| crystal | space group | method | a [Å] | cell parameter along the b axis [Å] | lattice constant c [Å] | density [g/cm^3] | average nearest-neighbor distance ⟨dNN⟩ [Å] |
|---|---|---|---|---|---|---|---|
| UCo2Ni2Sn | Imm2 | DFT-PBEsol | 4.797 | 4.950 | 6.898 | 12.00 | 2.544 |